DFT results

According to EAM (force field), Al2Au2Co (I4/mmm, #139) has a mean atomic volume of 15.8 A^3/atom.

At the MACE-MPA-0 (machine-learned potential) level, Al5Co4Ta (P4/mmm, #123) (ε_biax = +0.5% in the (001) plane) shows a mean atomic volume of 12.6 A^3/atom.